First-principles data

β-Si3N4 [P63/m], neutral N vacancy (site 1 of 2), 28-atom cell by DFT-PBE => net spin magnetisation per cell 0.999 Bohr magnetons, highest spin moment of any atom 0.103 Bohr magnetons
Al$_{4}$CuPt [I422] by DFT-PBE => lattice constant a 6.135 Å, length of lattice vector c 5.020 Å, density 6.442 g/cc, average nearest-neighbor distance 2.594 Å, closest atom–atom distance 2.510 Å
CaIn2 [P63/mmc], (11-20) surface, 9.7 Å film by DFT (r2SCAN) (remark: doubtful) => DOS within ~0.2 eV of E$_{F}$ 0.530 states/eV per atom
InGaPAs [R3m], (11-20) surface, 4.1 Å film by HSE06@PBE => VBM depth below vacuum 5.74 eV